With r²SCAN ΔSCF on r²SCAN+rVV10 geometries, we obtain for a surface In atom (bonded to 3 P, and to Ru of the adsorbate; 0.2 Å below the adsorbate-free surface's top heavy atom) beside reacted RuO4 (split into O3Ru (on In and P) and O (on In and P)) on clean (110)-oriented InP surface (at a coverage of 0.68/nm²) (remark: its lab check passed, but had no case like this; its calibration, in a metal, may not carry over; other products may be lower) an EB(In 3d5/2) (adsorbate-free surface E_vac = 0, calibrated to one experimental line) of 448.74 eV.